Calculations on Ba4TiSnO8 in C2/m with SevenNet-0 (machine-learned potential) yield an atomic volume of 16.4 Å³/atom. Calculations on TiCoSi4 in Amm2 with LDA (remark: doubtful: it includes the strain energy of another functional's geometry) yield a formation energy from the elements of -0.39 eV per atom.